Calculated properties

AM05 run on monoclinic Al5P2As3 (Cm) (remark: doubtful: it includes the strain energy of another functional's geometry) finished: energy of formation = -0.45 eV per atom
MACE-MPA-0 (machine-learned potential) run on triclinic Cu2CdSiS2TeSe (P1) finished: energy of formation = -0.38 eV per atom
r²SCAN+D3(BJ) run on monoclinic ScSBr (C2/m) finished: energy of formation = -2.11 eV per atom
r²SCAN+rVV10 run on cubic NaMoIn2F6 (Fm-3m) finished: energy of formation = -2.37 eV per atom
rev-vdW-DF2 run on trigonal As2Se3 (P-3m1) finished: energy of formation = -0.12 eV per atom [expt.: As2Se3 (rhomb): formation enthalpy = -102.5 kJ/mol (298 K)]
r²SCAN+rVV10 run on monoclinic AuAlSe2 (C2/c) (remark: doubtful: it includes the strain energy of another functional's geometry) finished: energy of formation = -0.60 eV per atom
WC run on cubic AgAlC4N4 (P-43m) finished: energy of formation = 0.36 eV per atom
hybrid DFT (HSE06) run on YLuZr (P3m1) finished: energy of formation = 0.13 eV per atom
DFT (PBEsol) run on tetragonal Ag2AlSn (P4/mmm) finished: energy of formation = 0.04 eV per atom
DFT (r2SCAN) run on orthorhombic Eu2Rh4AsP3 (Amm2) finished: energy of formation = -1.05 eV per atom
hybrid DFT (HSE06) run on orthorhombic NbW2C2N (Amm2) finished: energy of formation = -0.48 eV per atom
DFT (PBEsol) run on rhombohedral Ag2MgHgF6 (R-3) finished: energy of formation = -1.79 eV per atom
BEEF-vdW run on trigonal Al8N5P3 (P3m1) finished: energy of formation = -0.83 eV per atom
DFT (r2SCAN) run on rhombohedral Pb2Ge2STe3 (R3m) finished: energy of formation = -0.27 eV per atom
TM run on monoclinic Ti3S2O4 (C2/m) (remark: doubtful: it includes the strain energy of another functional's geometry) finished: energy of formation = -2.44 eV per atom
DFT (r2SCAN) run on monoclinic Na2ScAsS4 (P2/m) finished: energy of formation = -1.33 eV per atom